DFT results

* HfO2 (space group Pca21), Ti on Hf's site next to a vacancy of Hf: hybrid DFT (HSE06) (remark: Ti_Hf–v_Hf(-6) may not be converged; Ti_Hf–v_Hf can rearrange into a lower defect; v_Hf(-4) may not be converged; v_Hf can rearrange into a lower defect) binding energy E_b for E_F at the CBM (> 0 is attractive) -0.97 eV
* corundum (Al₂O₃), vacancy-Hf pair (Vac_O–Hf_Al): PBE0 binding energy E_b for Hf_Al• + Vac_O•• ⇌ (Hf_Al-Vac_O)••• (> 0 is attractive) -1.10 eV, binding energy E_b for Hf_Al• + Vac_O• ⇌ (Hf_Al-Vac_O)•• (> 0 is attractive) -0.20 eV, binding energy E_b for Hf_Al• + Vac_O× ⇌ (Hf_Al-Vac_O)• (> 0 is attractive) 0.53 eV, binding energy E_b for Hf_Al× + Vac_O× ⇌ (Hf_Al-Vac_O)× (> 0 is attractive) 1.85 eV, binding energy E_b for Hf_Al′ + Vac_O× ⇌ (Hf_Al-Vac_O)′ (> 0 is attractive) 2.72 eV, binding energy E_b for Hf_Al′ + Vac_O′ ⇌ (Hf_Al-Vac_O)′′ (> 0 is attractive) 3.34 eV
* β-Ga₂O₃ (space group #12), Ti-S pair (Ti_Ga–S_O): hybrid DFT (HSE06) binding energy E_b for E_F at midgap (> 0 is attractive) -0.32 eV, binding energy E_b for E_F at the CBM (> 0 is attractive) -0.18 eV, binding energy E_b for neutral pair from neutral constituents (> 0 is attractive) -0.18 eV
* α-quartz GeO₂, vacancy-N pair (Vac_O–N_O): hybrid DFT (HSE06) (remark: N_O–v_O(+2) has rearranged away from the named sites; a lower state of N_O–v_O(+2) may be missing; the host may rearrange around N_O(+2)) binding energy E_b for Fermi level at the host's own trapped hole's level (> 0 is attractive) -1.95 eV
* m-ZrO₂, Y-Ga pair (Y_Zr–Ga_Zr): PBE0 binding energy E_b for Ga_Zr′ + Y_Zr′ ⇌ (Ga_Zr-Y_Zr)′′ (> 0 is attractive) 0.03 eV
* alpha-quartz SiO₂, Li-C pair (Liᵢ–C_Si): PBE0 (remark: C_Si–Li_i can rearrange into a lower defect; the host may rearrange around Li_i(-1)) binding energy E_b for C_Si× + Liᵢ′ ⇌ (C_Si-Liᵢ)′ (> 0 is attractive) 2.10 eV
* HfZrO4 (space group Pc), Al on Zr's site next to Ta on Hf's site, an ordered alloy: DFT (r2SCAN) binding energy E_b for Al_Zr× + Ta_Hf• ⇌ (Al_Zr-Ta_Hf)• (> 0 is attractive) 0.21 eV, binding energy E_b for Al_Zr′ + Ta_Hf• ⇌ (Al_Zr-Ta_Hf)× (> 0 is attractive) 0.33 eV, binding energy E_b for Al_Zr′ + Ta_Hf× ⇌ (Al_Zr-Ta_Hf)′ (> 0 is attractive) 0.09 eV, binding energy E_b for Al_Zr′ + Ta_Hf′ ⇌ (Al_Zr-Ta_Hf)′′ (> 0 is attractive) -0.04 eV
* 3C-SiC, N-B pair (N_C–B_C): hybrid DFT (HSE06) binding energy E_b for B_C× + N_C• ⇌ (B_C-N_C)• (> 0 is attractive) 0.12 eV, binding energy E_b for B_C′ + N_C• ⇌ (B_C-N_C)× (> 0 is attractive) 0.50 eV